PBE0-D3(BJ)/SMD//B3LYP-D4 with 12 explicit outer waters run on aqueous half-reaction [MoF3(OH)(H2O)2] + H⁺ + e⁻ ⇌ [MoF3(H2O)3] (remark: the method's mean absolute error on like measurements is 0.19 V) finished: standard reduction potential vs SHE = 0.30 V
RPBE run on CsCl-type RuAl, P-on-Al substitution (remark: not checked against measurements) finished: relaxation volume = -3.3 Å³, slope of the formation energy with tensile biaxial strain in the (001) plane = 42 meV/%, slope of the formation energy with tensile strain under uniaxial stress along [100] = 14 meV/%